DFT results

Y<sub>2</sub>Al<sub>2</sub>C<sub>3</sub> [R-3m] | r2SCAN | net magnetization 0.0 μ_B/atom
TiFe2Co2Ni [P4/nmm] | r2SCAN | compression modulus 180 GPa